DFT results

low-density non-crystalline InGaZnO4 (mass density 5.53 g/cm³), O atom (neighbours Zn at 1.88 Å (which has 4 O), In at 2.06 Å (5 O), In at 2.13 Å (6 O); 3.4 Å from the defect) at an O vacancy (charge +1; the missing O was bonded to 2 In and 1 Ga; nearest metals Ga at 1.3 Å, In at 1.9 Å, In at 2.7 Å, Ga at 3.3 Å and Zn at 3.6 Å) by LAK on r2SCAN geometries (remark: a learned potential made the glass; this form is never the stable one in HSE06) → net s spin on the atom (in its PAW sphere) 0.004 electrons, net p spin on the atom (in its PAW sphere) 0.052 electrons